[HSE06 ΔSCF on r²SCAN geometries] amorphous In-Ga-Zn-O (In:Ga:Zn = 5:1:6), metal with a share of the trapped electrons at interstitial H (charge -1; with two electrons trapped on metals) (remark: not checked against measurements; a learned potential made the glass; most sites may ionize in a larger cell; some sites aren't minima in HSE06; most sites include a lasting rearrangement of the glass; most sites are probably less stable than at charge +1): site-to-site variation (1σ) in the In 3d core-level shift across the 34 sites where the atom in question is In = 0.21 eV, site-to-site variation (1σ) in the Zn 2p core-level shift across the 12 sites where the atom in question is Zn = 0.26 eV
[LAK ΔSCF on r²SCAN geometries] a-InGaO (In:Ga = 1:1), metal atom (of those within 4 Å) whose 1s level changes most at an O vacancy (charge +2) (remark: not checked against measurements; a learned potential made the glass; some sites aren't minima in HSE06; some sites include a lasting rearrangement of the glass): site-to-site variation (1σ) in the In 3d core-level shift across the 27 sites where the atom in question is In = 0.37 eV
[LAK ΔSCF on r²SCAN geometries] amorphous InGaZnO4 (cooled at 270 K/ps), metal with a share of the trapped electrons at interstitial H (charge -1; with two electrons trapped on metals) (remark: not checked against measurements; a learned potential made the glass; some sites may ionize in a larger cell; some sites aren't minima in HSE06; some sites include a lasting rearrangement of the glass; most sites are probably less stable than at charge +1): site-to-site variation (1σ) in the In 3d core-level shift across the 38 sites where the atom in question is In = 0.26 eV
[LAK ΔSCF on r²SCAN geometries] amorphous In-Ga-Zn-O (In:Ga:Zn = 3:1:1), metal with a share of the trapped electrons at interstitial H (charge -1; with two electrons trapped on metals) (remark: not checked against measurements; a learned potential made the glass; most sites may ionize in a larger cell; some sites aren't minima in HSE06; most sites include a lasting rearrangement of the glass; most sites are probably less stable than at charge +1): site-to-site variation (1σ) in the In 3d core-level shift across the 38 sites where the atom in question is In = 0.26 eV
[r²SCAN ΔSCF] a-InZnO (In:Zn = 2:1), metal with a share of the trapped electrons at an O vacancy holding one H (charge -1; with two electrons trapped on metals) (remark: not checked against measurements; a learned potential made the glass; most sites may ionize in a larger cell; some sites aren't minima in HSE06; some sites include a lasting rearrangement of the glass; most sites are probably less stable than at charge +1): site-to-site variation (1σ) in the In 3d core-level shift across the 32 sites where the atom in question is In = 0.18 eV, site-to-site variation (1σ) in the Zn 2p core-level shift across the 5 sites where the atom in question is Zn = 0.26 eV
[HSE06 ΔSCF on r²SCAN geometries] amorphous In2O3 (a-In2O3), metal with a share of the trapped electrons at interstitial H (charge -1; with two electrons trapped on metals) (remark: not checked against measurements; a learned potential made the glass; most sites may ionize in a larger cell; some sites aren't minima in HSE06; most sites include a lasting rearrangement of the glass; most sites are probably less stable than at charge +1): site-to-site variation (1σ) in the In 3d core-level shift across the 63 sites where the atom in question is In = 0.25 eV
[HSE06 ΔSCF on r²SCAN geometries] a-InGaO (In:Ga = 1:5), metal atom (of those within 4 Å) whose 1s level changes most at an O vacancy (charge +2) (remark: not checked against measurements; a learned potential made the glass; some sites aren't minima in HSE06; most sites include a lasting rearrangement of the glass): site-to-site variation (1σ) in the In 3d core-level shift across the 6 sites where the atom in question is In = 0.22 eV
[r²SCAN ΔSCF] amorphous In-Ga-Zn oxide (In:Ga:Zn = 1:3:2), metal with a share of the trapped electrons at an O vacancy holding one H (charge -1; with two electrons trapped on metals) (remark: not checked against measurements; a learned potential made the glass; some sites may ionize in a larger cell; some sites include a lasting rearrangement of the glass; most sites are probably less stable than at charge +1): site-to-site variation (1σ) in the In 3d core-level shift across the 13 sites where the atom in question is In = 0.27 eV, site-to-site variation (1σ) in the Zn 2p core-level shift across the 11 sites where the atom in question is Zn = 0.44 eV